First-principles data

- HfTi4C2N3 (R3m): PET-OMat-S (machine-learned potential) Voigt–Reuss–Hill shear modulus 163.3 GPa, Hill-averaged Young's modulus 403.2 GPa, elastic modulus C11 467.7 GPa, elastic modulus C12 146.1 GPa, elastic modulus C13 148.8 GPa, elastic modulus C33 456.7 GPa
- RbCsCuBr4 (I-4m2, tetragonal): r²SCAN largest local magnetic moment (spin contribution) 0.480 μ_B
- alpha-LiBi, +2.4% uniaxial strain along [100]: LDA (remark: doubtful: the k-mesh, or the interpolation on it, may be too coarse; without LO-TO splitting) maximum zone-center phonon frequency (no LO-TO splitting) 266 cm⁻¹
- Lu6ZnInC2 (P4/mmm, tetragonal), +2.25% shear strain between [001] and [110]: PBE calculated VBM–CBM gap 0.00 eV